Calculated properties

Al2GaIn2BAs6 in Cm, No. 8
functional: hybrid DFT (HSE06)
energy of mixing from Ga3Al2BAs6 and In3Al2BAs6 in the Cm structure: -12.77 meV/atom